- anti-ReO3 Cu₃N, ε_biax = +0.75% in the (001) plane: TASK calculated band gap 0.41 eV [expt.: unstrained Cu3N (Pm-3m): band gap 1.75 eV]
- LiCaZnF6 in P312: r2SCAN meta-GGA lowest q = 0 optical phonon frequency ν_opt (minus sign if imaginary) 115.5 cm⁻¹